{"formula": "molybdenum", "sg": "No. 229", "case": "fully relaxed (001)[100] shear deformation", "xc": "RPBE", "true shear stress (at 21% shear strain) [GPa]": 18.8, "true shear stress (at 22.8% shear strain) [GPa]": 19.6, "true shear stress (at 24.5% shear strain) [GPa]": 20.0, "true shear stress (at 26.2% shear strain) [GPa]": 19.4, "true shear stress (at 28% shear strain) [GPa]": 18.1}
{"formula": "HCOO* on Rh(211)", "case": "supercell area of 1.07 nm²", "xc": "rev-vdW-DF2", "work function (4.7 per nm²) [eV]": 4.53, "mean Bader charge per adsorbate (4.7 per nm²) [e]": -0.51, "work function (5.6 per nm²) [eV]": 4.42, "mean Bader charge per adsorbate (5.6 per nm²) [e]": -0.51, "work function (6.6 per nm²) [eV]": 4.21, "mean Bader charge per adsorbate (6.6 per nm²) [e]": -0.51}
{"formula": "corundum (aluminum(III) oxide)", "case": "platinum substituting for aluminum (PtAl), charge -3, atom: O with 3 Al at 1.78 to 1.88 Å, 1 Pt at 1.96 Å and 1 O at 2.23 Å, 2.0 Å from the defect", "xc": "PBEsol ΔSCF on r2SCAN geometries", "remark": "such values missed their lab check", "core-level O 1s binding-energy shift (relative to the perfect crystal) [eV]": -1.54}
{"formula": "surface reaction CH3CH(CH3)OH_ads → CH3CH(CH2)OH_ads + H_ads on single-crystal Ru(0001)", "xc": "RPBE//rev-vdW-DF2", "remark": "not checked against measurements", "reaction energy (each species adsorbed separately) [eV]": 0.12}
{"formula": "planar-constrained hexagonal h-AlN with 33.3% of the cations replaced by In", "case": "epitaxial constraint: wurtzite-phase (0001), biaxial strain +3%, single quasirandom configuration, Al32In16N48", "xc": "HSE06 on r2SCAN+rVV10 geometries", "remark": "not checked against measurements", "highest filled level relative to the wurtzite film's (aligned at the anions) [eV]": 0.64, "lowest empty level relative to the wurtzite film's (aligned at the anions) [eV]": 0.48}
{"formula": "interstitially incorporated Ge in amorphous W2N", "case": "relaxed from the largest voids, site-averaged", "xc": "r2SCAN", "remark": "not checked against measurements; a learned potential made the glass; the glass settled further at some sites", "solution energy (against bulk Ge) [eV]": 0.73}
{"formula": "the gas-phase dissociation IrH2F → IrH2 + F", "xc": "ωB97M-V//ωB97X-D3(BJ)", "remark": "not checked against measurements", "bond dissociation energy at 0 K [eV]": 4.06}
{"formula": "wurtzite GaN with Be on 4.17% of the cation sites and O on 4.17% of the anion sites", "case": "zero stress, single Ga46Be2N46O2 SQS, lowest-energy unconstrained switching path found, 48 f.u. reversed", "xc": "HSE06 on r2SCAN+rVV10 geometries", "calculated band gap (at the transition state) [eV]": 3.04}
{"formula": "one copper atom incorporated in MnP-type RhSi at the rhodium lattice site 0.5 Å below the (011) surface terminated by silicon", "case": "c > a > b cell setting", "xc": "rev-vdW-DF2", "remark": "this method missed its lab check on pure metals", "substitution energy (Cu taken from solid Cu, Rh returned to solid Rh) [eV]": 1.18, "segregation energy (from the like site 3.3 Å deep, negative if this site is favored) [eV]": -0.27}
{"formula": "interstitially incorporated Cu in amorphous SiO2", "case": "total cell charge 0, mean over cells of the lowest-energy site", "xc": "r2SCAN+rVV10 on r2SCAN geometries", "remark": "not checked against measurements; a learned potential made the glass", "solution energy (against bulk Cu) [eV]": 3.43, "solution energy (against a free Cu atom) [eV]": -0.70}
{"formula": "gas-phase formation of Ru(CH3O)Cl3 and HCl from RuCl4 and CH3OH by protonolysis", "xc": "transition-state theory with Eckart tunneling on CCSD(T)//ωB97X-D3(BJ)", "remark": "the same calculation in ωB97M-V missed its lab check on rates; a ground state's spin is unsure; its basis overbinds saddles with such heavy atoms, so the barrier is probably too low", "log10 of the rate constant in cm³ molecule⁻¹ s⁻¹ (100 °C, high-pressure limit)": -15.8, "log10 of the rate constant in cm³ molecule⁻¹ s⁻¹ (200 °C, high-pressure limit)": -15.3, "log10 of the rate constant in cm³ molecule⁻¹ s⁻¹ (300 °C, high-pressure limit)": -14.9, "log10 of the rate constant in cm³ molecule⁻¹ s⁻¹ (400 °C, high-pressure limit)": -14.6}
{"formula": "cubic ZrO2 (111) slab model (space group P-43m, 8 cation layers, no substrate)", "case": "clean surface, symmetry-constrained", "xc": "r2SCAN+rVV10", "remark": "not checked against measurements; keeps its phase only while its symmetry is held", "effective coordination number in cation layer 7 (counted from the face with the higher vacuum level)": 7.4, "effective coordination number in cation layer 8 (counted from the face with the higher vacuum level)": 6.4}
{"formula": "dissociative attachment process e + SiFClBrI → Br⁻ + SiFClI in the gas phase", "xc": "CCSD(T)//ωB97X-D3(BJ)", "remark": "not checked against measurements", "thermochemical threshold energy at 0 K [eV]": 0.64}
{"formula": "model native oxide of Cu: Cu2O(100), bridging OH coverage 5.6 per nm²", "case": "H2 adsorbed on a full inhibitor layer of bis(dimethylamino)dimethylsilane (bound by SiMe2(NMe2)2 + H* → SiC4H12N* + C2H7N; 1.4 per nm²), surface cell area 1.43 nm²", "xc": "r2SCAN+rVV10", "shortest distance from the molecule's H to the surface's O [Å]": 2.53, "net Bader charge of the adsorbed molecule [e]": -0.01}
{"formula": "antiparallel bilayer of HfS2 on H-MoTe2 with its upper layer shifted 1/6 of the cell's long diagonal from AbA AcB stacking", "case": "sites lettered from the bottom, anions in capitals, strained to a common lattice, AbA BaC is at 1/3", "xc": "r2SCAN+rVV10", "remark": "not checked against measurements; rough, as the gap is nearly or fully closed", "energy relative to AbA BaC stacking [meV per unit cell]": 38.93, "interlayer spacing between the facing atomic planes [Å]": 3.632, "electrostatic potential step (vacuum above minus below) [mV]": -153.0}
{"formula": "wurtzite Al0.67Sc0.33N with 16.7% La on the cation sublattice", "case": "fully relaxed, single Al24Sc16La8N48 SQS, single domain", "xc": "LDA", "remark": "not checked against measurements", "elastic constant C11 [GPa]": 204, "elastic constant C12 [GPa]": 130, "elastic constant C13 [GPa]": 118, "elastic constant C33 [GPa]": 186, "elastic constant C44 [GPa]": 70}